4H-carborundum, arsenic in an interstitial position, at the global minimum of its migration energy profile by r2SCAN meta-GGA (remark: a rival form or path lies close; the supercell may bias an open shell's anisotropy; not checked against measurements) → lowest principal value of the defect elastic dipole, q = +1, Fermi energy at the valence-band maximum (expansion positive) 33.1 eV, intermediate principal value of the force dipole tensor (elastic dipole, positive for dilation of the crystal) in the +1 charge state, EF at the valence band top 33.4 eV, P_max(q = +1, EF = E_VBM), largest eigenvalue of the elastic dipole tensor (positive = expansion) 53.9 eV
monoclinic hafnium(IV) oxide (space group P2₁/c), sulfur atom occupying an oxygen lattice site, most stable geometry for each charge state by r2SCAN meta-GGA (remark: not checked against measurements) → minimum principal component of the elastic dipole tensor for q = 0 (positive = expansive) -3.2 eV, second-largest principal component of the elastic dipole tensor for charge state 0 (positive if the defect expands the lattice) 7.6 eV, largest eigenvalue of the defect force-dipole tensor at charge 0 (positive when the defect expands the lattice) 22.7 eV